Task: estimate the r2SCAN0 result for Ba4PtO6 (R-3c).
Answer: calculated band gap E_g 4.37 eV

Task: estimate the HSE result for Pb2PtO4 (P4_2/mbc).
Answer: calculated band gap E_g 1.46 eV

Task: estimate the r²SCAN result for PuPb2 (I4_1/amd).
Answer: calculated band gap E_g 0.00 eV

Task: estimate the HSE result for ScInO3 (P6_3cm).
Answer: calculated band gap E_g 3.51 eV